First-principles data

A Zn atom (bonded to 4 O; 2.13 Å from the defect) at interstitial H (charge -1; as a hydroxyl; nearest metals Zn at 2.1 Å, Ga at 2.3 Å, Ga at 2.5 Å, In at 2.9 Å and In at 3.2 Å) in InGaZnO<sub>4</sub> quenched into the amorphous state at 270 K ps⁻¹ was studied in HSE06 on r2SCAN geometries (remark: such values missed their lab check; a learned potential made the glass; metals trap two of the electrons, and in HSE06 such forms are almost never as stable as charge +1; includes a lasting rearrangement of the glass), where its ⁶⁷Zn quadrupole coupling C_Q (eQV_zz/h) equals 26.5 MHz.